Calculated properties

Compound  Method  Remark  Computed insulator gap [eV]
GaScO$_{3}$ gate dielectric on ML WSe$_{2}$  dielectric-dependent PBE0  a learned potential made the glass; this method failed its lab check  5.430
Sc$_{2}$Sn$_{2}$O$_{7}$ gate dielectric on Si  dielectric-dependent PBE0  a learned potential made the glass; this method failed its lab check  4.219
amorphous Mg0.6Ti0.4O1.4 on 4H-SiC  dielectric-dependent PBE0  a learned potential made the glass  5.851
Sc$_{0.8}$Hf$_{0.2}$O$_{0.97}$N$_{0.42}$ gate dielectric on 4H-SiC  dielectric-dependent PBE0  a learned potential made the glass  4.073
amorphous Al0.8Zn0.2O1.4 on 4H-SiC  dielectric-dependent PBE0  a learned potential made the glass  6.453
Ta$_{0.7}$La$_{0.3}$O$_{2.2}$ gate dielectric on Si  dielectric-dependent PBE0  a learned potential made the glass; this method failed its lab check  5.723
P$_{0.5}$Sc$_{0.5}$O$_{1.71}$N$_{0.19}$ gate dielectric on 4H-SiC  dielectric-dependent PBE0  a learned potential made the glass  7.208
SiO$_{1.71}$N$_{0.19}$ gate dielectric on GaSb  dielectric-dependent PBE0  a learned potential made the glass; this method failed its lab check  8.546
Nd$_{0.6}$B$_{0.4}$O$_{1.09}$N$_{0.27}$ gate dielectric on GaN  dielectric-dependent PBE0  a learned potential made the glass; 4f levels left out  5.191
amorphous DyLaO3 on monolayer MoS2  dielectric-dependent PBE0  a learned potential made the glass; this method failed its lab check; 4f levels left out  5.279
Sc$_{0.6}$Ti$_{0.4}$O$_{1.7}$ gate dielectric on GaN  dielectric-dependent PBE0  a learned potential made the glass  5.231
GaNdO$_{3}$ gate dielectric on 4H-SiC  dielectric-dependent PBE0  a learned potential made the glass; 4f levels left out  5.163
P$_{0.8}$Al$_{0.2}$O$_{1.67}$N$_{0.42}$ gate dielectric on GaN  dielectric-dependent PBE0  a learned potential made the glass  8.527
Y$_{0.9}$Si$_{0.1}$O$_{1.33}$N$_{0.15}$ gate dielectric on GaN  dielectric-dependent PBE0  a learned potential made the glass  4.714
amorphous Si0.7In0.3O1.85 on monolayer MoS2  dielectric-dependent PBE0  a learned potential made the glass; this method failed its lab check  6.377
Ho$_{0.8}$Ta$_{0.2}$O$_{1.7}$ gate dielectric on Si  dielectric-dependent PBE0  a learned potential made the glass; this method failed its lab check; 4f levels left out  5.862
In$_{0.8}$Nb$_{0.2}$O$_{1.7}$ gate dielectric on 4H-SiC  dielectric-dependent PBE0  a learned potential made the glass  3.501
Sm$_{0.9}$Sr$_{0.1}$O$_{0.88}$N$_{0.38}$ gate dielectric on GaN  dielectric-dependent PBE0  a learned potential made the glass; 4f levels left out  3.139
In$_{0.8}$Mg$_{0.2}$O$_{1.4}$ gate dielectric on ML WSe$_{2}$  dielectric-dependent PBE0  a learned potential made the glass; this method failed its lab check  2.831
Ga$_{0.6}$Ge$_{0.4}$O$_{1.7}$ gate dielectric on 4H-SiC  dielectric-dependent PBE0  a learned potential made the glass  5.678
B$_{0.7}$Ga$_{0.3}$O$_{1.29}$N$_{0.14}$ gate dielectric on GaAs  dielectric-dependent PBE0  a learned potential made the glass; this method failed its lab check  7.156
Mg$_{0.7}$Y$_{0.3}$O$_{1.15}$ gate dielectric on Si  dielectric-dependent PBE0  a learned potential made the glass; this method failed its lab check  5.674
Ta$_{0.6}$Hf$_{0.4}$O$_{2.3}$ gate dielectric on GaN  dielectric-dependent PBE0  a learned potential made the glass  5.635
Al$_{2}$Ti$_{2}$O$_{7}$ gate dielectric on Si  dielectric-dependent PBE0  a learned potential made the glass; this method failed its lab check  5.571
Al$_{0.7}$Nd$_{0.3}$O$_{1.5}$ gate dielectric on ML WS$_{2}$  dielectric-dependent PBE0  a learned potential made the glass; this method failed its lab check; 4f levels left out  6.333
Al$_{2}$Sn$_{2}$O$_{7}$ gate dielectric on GaN  dielectric-dependent PBE0  a learned potential made the glass  4.338
amorphous La2Si2O7 on SiGe  dielectric-dependent PBE0  a learned potential made the glass; this method failed its lab check  6.754
Ga$_{0.9}$Ti$_{0.1}$O$_{1.55}$ gate dielectric on GaN  dielectric-dependent PBE0  a learned potential made the glass  4.838
amorphous BLaO3 on GaSb  dielectric-dependent PBE0  a learned potential made the glass; this method failed its lab check  6.772
TiO$_{2}$ gate dielectric on Si$_{3}$Ge  dielectric-dependent PBE0  a learned potential made the glass; this method failed its lab check  4.660
CaO gate dielectric on ML MoS$_{2}$  dielectric-dependent PBE0  a learned potential made the glass; this method failed its lab check  4.768
amorphous La0.6Hf0.4O1.7 on GaN  dielectric-dependent PBE0  a learned potential made the glass  5.668